Compound, Space group, Method, Remark, Energy of mixing from NaLiNb2O6 and NaLiTa2O6 in the R3 structure [meV/atom]
ordered Na₀.₅Li₀.₅Ta₀.₂₅Nb₀.₇₅O₃, R3, PBE0, doubtful: it includes the strain energy of another functional's geometry, 1.541
ordered Na₀.₅Li₀.₅Ta₀.₅Nb₀.₅O₃, R3, PBE0, doubtful: it includes the strain energy of another functional's geometry, 2.321